Simulation summary

Crystal & Symmetry & Theory & Density of states at the Fermi level [states/eV per atom] & Mean Fermi velocity [10⁵ m/s] & Energy relative to the CuPt type structure [meV/atom] \\
\hline
orthorhombic NiCu & Cmmm, #65 & LDA & 0.745 & 3.682 & 54.09 \\